DFT results

| Compound | Symmetry | Functional | Average electron effective mass [m_0] | experimental value |
|---|---|---|---|---|
| HgS | Pmmn, no. 59 | r2SCAN+rVV10 | 0.10 | HgS (zinc blende, F-43m): electron mass 0.05 m_e |
| C₈H₈Cl₃N₃O₄S₂ | P-1, no. 2 | r2SCAN+rVV10 | 15.00 | - |
| PmDyV₂O₈ | I-4m2, no. 119 | r²SCAN | 1.20 | - |
| SrAm₂(PO₄)₂ | R-3m, no. 166 | r²SCAN | 0.40 | - |
| SrPuO₃ | Pnma, no. 62 | r²SCAN | 5.60 | - |
| CsHgAl₂Cl₈ | R-3, no. 148 | r2SCAN+rVV10 | 3.50 | - |
| BaRhH₃ | C222₁, no. 20 | r²SCAN | 0.36 | - |
| ScV2O6 | Cm | r2SCAN+U | 9.70 | - |
| RbScP₂S₆ | Fdd2, no. 43 | r2SCAN+rVV10 | 4.20 | - |
| K₂Ag₂PbF₆ | C2/m, no. 12 | r²SCAN | 1.00 | - |
| SrMnPuO₆ | P-31c, no. 163 | r²SCAN | 23.00 | - |
| Na₃Li₂Br₃Cl₂ | I4/mmm, no. 139 | r2SCAN+rVV10 | 0.39 | - |